[DFT (PBEsol)] MnGe₄S₅ (#79), alternating spin-up and spin-down (001) planes (remark: doubtful): energy relative to the FM-initialized state = 12.01 meV per Mn atom
[DFT-LDA] MnAu3Ga (P21/m), spins alternating (010) planes (remark: doubtful: it includes the strain energy of another functional's geometry): energy relative to the FM-initialized state = 25.00 meV per Mn atom
[AM05] Mn4HgGaC2 (P-6m2), spins alternating (11-20) planes (remark: doubtful: it includes the strain energy of another functional's geometry): energy relative to the FM-initialized state = 97.84 meV per Mn atom
[r2SCAN meta-GGA] PbMn₂F₆ (#162), spin-unpolarized: energy relative to the FM-initialized state = 3493 meV per Mn atom
[DFT (PBEsol)] MgMn₄Se₂Te₃ (#119), spin-unpolarized (remark: doubtful: two programs disagree under PBEsol): energy relative to the FM-initialized state = 920.2 meV per Mn atom
[vdW-DF2] MnAg₆Pt₂ (#71), spin-unpolarized (remark: doubtful: it includes the strain energy of another functional's geometry): energy relative to the FM-initialized state = 2173 meV per Mn atom
[rVV10+U] Cd₄MnS₄Se (#82), spin-unpolarized (remark: doubtful: it includes the strain energy of another functional's geometry): energy relative to the FM-initialized state = 4129 meV per Mn atom
[HSE06 hybrid DFT] MnPd2Al4 (R-3m), spins alternating (0001) planes (remark: doubtful: it includes the strain energy of another functional's geometry): energy relative to the FM-initialized state = -29.39 meV per Mn atom
[mBEEF] Y₃MnAl₃SiGe (#174), alternating spin-up and spin-down (101̄1) planes (remark: doubtful: it includes the strain energy of another functional's geometry): energy relative to the FM-initialized state = -170.9 meV per Mn atom
[MS-B86bl] Mn2Pd4SiGe (Amm2), spins alternating (110) planes (remark: doubtful: it includes the strain energy of another functional's geometry): energy relative to the FM-initialized state = 53.71 meV per Mn atom
[DFT-LDA] ordered MnPt₅As₀.₅P₀.₅ (#139), spin-unpolarized (remark: doubtful: it includes the strain energy of another functional's geometry): energy relative to the FM-initialized state = 1376 meV per Mn atom
[r2SCAN meta-GGA] Mn2Pd3Al (P4mm), spins alternating (110) planes (remark: doubtful: it includes the strain energy of another functional's geometry): energy relative to the FM-initialized state = 60.96 meV per Mn atom